Ta (Im3̄m), neutral Ta vacancy (V_Ta), pure-element reservoirs, 32-atom supercell by DFT-PBEsol -> ΔEf 3.05 eV; vs experimental value: Ta (bcc, Im-3m): vacancy formation energy = 2.8 eV
In₄Ga₂P₃As₃ (Cm) by DFT (LDA) -> ΔEf -0.25 eV/atom
MnFe (P4/mmm) by BLYP (remark: doubtful: it includes the strain energy of another functional's geometry) -> ΔEf 0.14 eV/atom
WHfS₂Te₂ (P6̄m2), P substituting for Te (P_Te), substituted fraction x = 1/8 by PET-MAD-S 1.6 (machine-learned potential) (remark: doubtful: it includes the strain energy of another functional's geometry) -> substitution energy E_sub 0.11 eV
ordered PtS₀.₅Se₁.₅ (P2/m) by PBE+D3(BJ) -> D(E) averaged from about 0.4 eV below to about 0.4 eV above EF 0.225 states/eV per atom
Hf4Tl2Sn (Cmmm) by DFT-PBE (remark: doubtful: it includes the strain energy of another functional's geometry) -> alloy formation enthalpy from the P6/mmm parent compounds Hf₄Tl₃ and Hf₄Sn₃ -12.49 meV/atom
SnS (010) (Pnma), t_film = 10.0 Å by PBE0@PBE -> ionisation energy 5.59 eV; vs experimental value: SnS (Pnma): ionisation energy = 4.71 eV (single crystal, 300 K, XPS)
KHgAs (112̄0) (P6₃/mmc), t_film = 4.5 Å by PBE+D3 (remark: doubtful: it includes the strain energy of another functional's geometry) -> surface energy per unit area 0.47 J m⁻²
ordered HgSe₀.₂₅S₀.₇₅ (P4̄3m) by DFT (LDA) -> ΔEf -0.23 eV/atom
Zn2SeTe (R3m), (11-20) surface, 4.1 Å film by DFT-r2SCAN -> average nearest-neighbor distance 2.430 Å, distance between the top and bottom atomic planes of the slab 2.763 Å, closest atom–atom distance 2.376 Å
MgZn2-type HfAl₂, Ti substituting for Hf (Ti_Hf), substituted fraction x = 1/12 by DFT-r2SCAN -> D(E) averaged from about 0.4 eV below to about 0.4 eV above EF 0.330 states/eV per atom
3R-WS2 (R3m), sheet, 4 layers by optB88-vdW -> cleaving energy 0.46 J m⁻²
Ga₄PbSi (R3m), Mg substituting for Pb (Mg_Pb), substituted fraction x = 1/4 by DFT-PBEsol -> substitution energy E_sub -0.29 eV
Al₃PAsSb (P3m1), neutral interstitial O (Oᵢ), 24-atom host supercell by DFT-PBE -> calculated widest DOS gap near the Fermi level EF 0.356 eV, calculated ε(lowest unoccupied) − ε(highest occupied) 0.356 eV
InSbSe₃ (R3m) by PBE+D4 -> ΔEf -0.39 eV/atom
LaGeSi (100) (I4̄m2), t_film = 6.4 Å by DFT-r2SCAN -> D(E) averaged from about 0.2 eV below to about 0.2 eV above EF 0.517 states/eV per atom